First-principles data

At the r²SCAN with spin–orbit coupling level, CrMn3Rh12 (P4/mmm) shows a Cr orbital moment for magnetization along the c axis of 0.020 μ_B and a mL(Cr) with spins along the a direction of 0.008 μ_B. According to r2SCAN, TiIrGa2 (Cmcm) has an absolute value of the nuclear quadrupole coupling constant of iridium of 286 MHz and a highest ν_NQR(Ir) of 146 MHz. At the r²SCAN with spin–orbit coupling level, Ba8As5F (I-4) (remark: The undoped crystal's own electrons and holes change the coefficient by 10 μV/K or more up to 10¹⁸ per cm³ at 900 K, and the second set's often at heavier doping and lower temperature too. Those values hang on the gap, and on giving electrons and holes the same relaxation time. r2SCAN usually makes a gap too narrow. HSE06 gives these bands a gap of 1.40 eV) shows an intrinsic Seebeck coefficient along the a axis at 600 K of -66 μV/K. According to r²SCAN+rVV10, CsK2O (P-1) has an occupied Cs 5p band center relative to the valence band maximum of -9.96 eV, an occupied K 3p band center relative to the valence band maximum of -15.01 eV and an occupied O 2p band center relative to the valence band maximum of -1.66 eV. According to r2SCAN, the Mössbauer signal from 193Ir nuclei in Ti2Nb2Ir (I4/mmm) has a quadrupolar splitting for Ir of -3.77 mm/s, an electric field gradient Vzz at Ir of -24.4 ×10²¹ V/m² and a η of the EFG at Ir of 0.00. According to r2SCAN, La2Rh4AuSn3 (P-4m2) has an absolute value of the nuclear quadrupole coupling constant of gold of 22.9 MHz and a highest ν_NQR(Au) of 11.4 MHz. According to r2SCAN, CsIrTeO6 (Imma) has an electric field gradient Vzz at Ir of -31.4 ×10²¹ V/m² and a η of the EFG at Ir of 0.36. According to r2SCAN, Pd4AuZn3 (P4/mmm) has an absolute value of the nuclear quadrupole coupling constant of gold of 128 MHz and a highest ν_NQR(Au) of 64.1 MHz. According to r²SCAN with spin–orbit coupling, Rh2S3 (Pbcn) (remark: The undoped crystal's own electrons and holes change the coefficient by 10 μV/K or more up to 10¹⁹ per cm³ at 600 K and up to 10²⁰ at 900 K, and the second set's often at heavier doping and lower temperature too. Those values hang on the gap, and on giving electrons and holes the same relaxation time. r2SCAN usually makes a gap too narrow) has a Seebeck coefficient at zero doping and T = 900 K of 22 μV/K. According to r2SCAN, RbHgPd2F8 (P-1) has an electric field gradient Vzz at Hg of 18.7 ×10²¹ V/m² and a η of the EFG at Hg of 0.71. At the r2SCAN level, Hf3NbMn4 (Pmmm) shows a Curie temperature TC of 547 K, a magnon bandwidth of 518 meV, a spin-wave stiffness constant D of 594 meV Å² and a magnetic exchange stiffness (Aex) of 11 pJ/m. According to r²SCAN+rVV10, Pd(111) on Mo2N(101) (anti-anatase structure) (remark: this method failed its lab check) has a Young's contact angle of 36 °.